compound	symmetry	method	remark	E_mix (ref. PdPt₆ and PdFe₆, both C2/m) [meV atom⁻¹]
PdFePt₅	Cm, monoclinic	DFT (PBEsol)	doubtful: the cell and its end members may not have kept one structure	-86.56